Computed values

ZnSnN₂ (zinc tin nitride) in P6̄m2 was studied in DFT (LDA), where its atomic volume equals 14.2 Å^3/atom.